Calculated properties

- ordered Sr0.5Ca0.5As (P-6m2): GGA-PBEsol Γ-point frequency of the computational cell's topmost phonon branch 226.1 cm-1
- Li2CuBiS4 (I-42m): r²SCAN Γ-point frequency of the computational cell's topmost phonon branch 382.0 cm-1
- ordered PtSe0.5S0.5 (Fmmm): r²SCAN Γ-point frequency of the computational cell's topmost phonon branch 397.9 cm-1, mixing enthalpy with respect to P42/mmc PtS and P42/mmc PtSe 23.69 meV per atom
- Ga2Al4PNAs4 (Cm): r²SCAN Γ-point frequency of the computational cell's topmost phonon branch 616.5 cm-1, mixing enthalpy with respect to Imm2 GaAl2NAs2 and Imm2 GaAl2PAs2 23.39 meV per atom
- ordered PbSe0.5S1.5 (Pm): HSE06 Γ-point frequency of the computational cell's topmost phonon branch 505.9 cm-1
- ordered Zn0.5Cd0.5S0.5Se0.5 (Pmc21): r²SCAN Γ-point frequency of the computational cell's topmost phonon branch 305.5 cm-1
- Ba2Pb2SbSe2Br (I4/mmm): GGA-PBEsol Γ-point frequency of the computational cell's topmost phonon branch 152.0 cm-1
- Cs4AuCl3 (Pm-3m): GGA-PBEsol Γ-point frequency of the computational cell's topmost phonon branch 102.5 cm-1, Poisson's ratio (Voigt–Reuss–Hill average) 0.298, polycrystalline longitudinal elastic wave velocity vl 2.304 km/s, speed of sound (shear waves, polycrystal) 1.236 km/s, elastic Debye temperature θD 118.3 K
- MgNiO2 (P4/mmm): GGA-PBEsol (remark: doubtful: the run may have ended in a false, metastable or unconverged electronic or spin state) Γ-point frequency of the computational cell's topmost phonon branch 549.2 cm-1
- Mg2HgO3 (C2/m): GGA-PBEsol Γ-point frequency of the computational cell's topmost phonon branch 694.5 cm-1
- VIr2Rh (P4/mmm): PET-OMAD-S (machine-learned potential) Γ-point frequency of the computational cell's topmost phonon branch 251.4 cm-1, mixing enthalpy with respect to Pm-3m VIr3 and Pm-3m VRh3 -5.041 meV per atom
- MgGeSbAsO8 (Cm): HSE06 Γ-point frequency of the computational cell's topmost phonon branch 948.2 cm-1, mixing enthalpy with respect to C2/m MgGeSb2O8 and C2/m MgGeAs2O8 17.56 meV per atom
- Ca3GeO (Imma): SevenNet-0 (machine-learned potential) Γ-point frequency of the computational cell's topmost phonon branch 337.3 cm-1
- MgCd4ZnO6 (Pm): HSE06 Γ-point frequency of the computational cell's topmost phonon branch 623.1 cm-1, mixing enthalpy with respect to P-4m2 Mg5ZnO6 and P-4m2 Cd5ZnO6 8.300 meV per atom
- ordered Hf1.75Zr0.25O (Cm): SevenNet-0 (machine-learned potential) Γ-point frequency of the computational cell's topmost phonon branch 639.3 cm-1, mixing enthalpy with respect to Pnnm Zr2O and Pnnm Hf2O -16.93 meV per atom
- ordered HfAuIn0.5Ga0.5 (P-4m2): r²SCAN Γ-point frequency of the computational cell's topmost phonon branch 192.1 cm-1, mixing enthalpy with respect to F-43m HfAuIn and F-43m HfAuGa 12.65 meV per atom